First-principles data

LaPt2As2 (space group P4/nmm) | r²SCAN | formation energy -1.03 eV/atom
rhombohedral NiGe64 (space group R-3m) | r²SCAN | formation energy 0.02 eV/atom
NbCo4Ir (space group F-43m) | r²SCAN | formation energy -0.18 eV/atom
NaAg3F4 (space group Pmmn) | r²SCAN | formation energy -1.53 eV/atom